Q: What does PBE+D3(BJ) give for ZnHgSTe [P-4m2]?
A: The lowest optical phonon at the zone centre (negative if imaginary) is -156.8 cm⁻¹.

Task: estimate the DFT-PBE result for TiZrHf2Si4 [Pm] ([010]–[001] shear strain: +2.25%).
Answer: density of states within about 0.2 eV of the Fermi level 0.255 states/eV per atom

Task: estimate the DFT-PBE result for NbTaCN [P3m1].
Answer: formation energy -0.35 eV/atom

Task: estimate the PET-OMat-S (machine-learned potential) result for GaPtOsMn [R3m].
Answer: bulk modulus 203 GPa

Task: estimate the PBE+D3(BJ) result for Mo2WNbSe8 [P3m1] (under 6 GPa).
Answer: change in volume -8.224 %

Q: What does AM05 give for KAlSiO4 [P31c] (-1% biaxial strain in the (0001) plane)?
A: The electron effective mass is 0.48 m_e.

Q: What does LAK give for Ag2Mg3Te4 [P-43m]?
A: The volume is 32.6 Å³/atom.

Task: estimate the rev-vdW-DF2 result for InAlN2 [Pmma].
Answer: lattice constant a 7.004 Å, lattice constant b 3.281 Å, lattice constant c 5.907 Å, density 4.155 g/cm³ and mean distance to the nearest neighbour 1.869 Å